DFT results

[rev-vdW-DF2] IrIBr2 (C2): m_h* (harmonic average over directions) = 1.760 mₑ